First-principles data

PBEsol on r²SCAN geometries run on an extra Tl atom in organosilicate glass (SiCOH) with two methyl groups to three Si, Fermi level at mid-gap (remark: not checked against measurements; the glass is a bond-switching model) finished: most stable charge state = 1 e
r²SCAN+rVV10//rev-vdW-DF2 run on Al(CH3)3Br(ads) → Al(CH3)2Br(ads) + CH3(ads) on Al3Ti(110) with Al termination (remark: the same calculation in rev-vdW-DF2 missed its lab check; only an estimate, as no saddle converged; further bonds break past the saddle) finished: activation barrier from the adsorbed reactant = 0.38 eV
optB88-vdW//rev-vdW-DF2 run on Ti(CH3C(CH2)CH3)(CH3)Cl2 adsorbed on Al-terminated γ-TiAl(110) (remark: the same calculation in rev-vdW-DF2 missed its lab check; some starts fell apart, so it may be short-lived) finished: formation energy (against Ti(s), CH4(g), HCl(g) and H2(g)) = -0.97 eV
r²SCAN+rVV10 run on tetragonal (P42/nmc) ZrO2 with La on 6.25% of the cation sites and Ta on 6.25% of the cation sites, stress-free, one quasi-random Zr28La2Ta2O64 cell finished: mean Bader charge of La = 2.16 e, mean Bader charge of Zr = 2.70 e, mean Bader charge of Ta = 2.99 e, mean Bader charge of O = -1.34 e
LAK on r²SCAN geometries run on amorphous In-Ga-Zn oxide (In:Ga:Zn = 1:3:2), In atom (bonded to 5 O; 3.69 Å from the defect) at interstitial H (charge -1; as H on metal; nearest metals Zn at 1.6 Å, Ga at 2.2 Å, Zn at 2.7 Å, Ga at 2.9 Å and In at 3.0 Å) (remark: such values missed their lab check, which had only other elements; a learned potential made the glass; usually not the lowest form at this charge) finished: quadrupole coupling C_Q of ¹¹⁵In = 236 MHz
r²SCAN ΔSCF run on bixbyite indium sesquioxide, In-site vacancy (V_In), charge -3, on the In site with 6 O at 2.18 Å, atom: O with 3 In at 2.04 to 2.13 Å, 2.5 Å from the defect (remark: such values missed their lab check) finished: core-level O 1s binding-energy shift (relative to the perfect crystal) = -1.77 eV, initial-state part of the O 1s shift (relative to the perfect crystal) = -1.87 eV, final-state (screening) part of the O 1s shift (relative to the perfect crystal) = 0.10 eV
r2SCAN run on CoAl [Pm-3m], S trapped at a vacancy of Al, S next to 8 Co and 6 Al (remark: run without spin, though r2SCAN would give the crystal moments) finished: vibrational energy ħω of S in the fixed host (lowest of three modes) = 25 meV, vibrational energy ħω of S in the fixed host (middle of three modes) = 25 meV, vibrational energy ħω of S in the fixed host (highest of three modes) = 25 meV
r²SCAN+rVV10 run on OH-terminated amorphous InGaZnO4 (restructured, HF uptake of 6.9 molecules nm⁻²), 1.16 nm² supercell (remark: a rebuilt layer, which a real surface needn't reach; from a provisional projection; one patch of a glass that a learned potential made) finished: mean H-O ICOHP (added H bonded to 1 O) = -9.17 eV, mean H-O bond order ICOBI (added H bonded to 1 O) = 0.73
HSE06 run on hafnium substituting for gallium together with added hydrogen near the amorphous Al2O3/amorphous InGaZnO4 interface, 3.8 angstroms inside the InGaZnO4 (amorphous) from interface 1 (remark: one site in one model) finished: net spin moment (charge state +2) = 0.00 μB
r²SCAN+rVV10 run on a-Si3N4 with 4.3 NH2/nm² and 4.3 NH/nm², reaction [C2H3O2]* + HfCp(OMe)3 → OMe* + [C2H3O2]Hf(C5H5)(OMe)2 (HfCp(OMe)3 = (cyclopentadienyl)trimethoxohafnium) at a full inhibitor layer of acetic acid (bound by AcOH + NH2* → C2H3O2* + NH3; 4.3 per nm²), surface cell area 1.16 nm² (remark: not checked against measurements; its edge-sharing tetrahedra may be unusually reactive; one patch of a glass that a learned potential made; the by-product is still bonded; the slab has a lower form) finished: reaction energy (from the separated reactants to an intermediate that still holds the by-product) = 0.22 eV
HSE06 on r²SCAN geometries run on additional ruthenium atom in the amorphous Zn2SiO4 matrix, defect charge 0, energetically preferred site of each cell, arithmetic mean over cells (remark: not checked against measurements; a learned potential made the glass) finished: solution energy (against a free Ru atom) = -2.50 eV
PBE0-D3(BJ)/SMD//B3LYP-D4 run on aqueous Si(OSiH3)(OH)2-OSiH3 + OH⁻ reaction (Si–O cleavage, SiO2 cluster model), 3 extra explicit H2O, [etchant] = 1 M, associative pathway (remark: this method missed its lab check; the change with temperature is unreliable) finished: log10 of the Eyring rate per bond in s⁻¹ (80 °C, 1 mol/L of etchant) = 3.5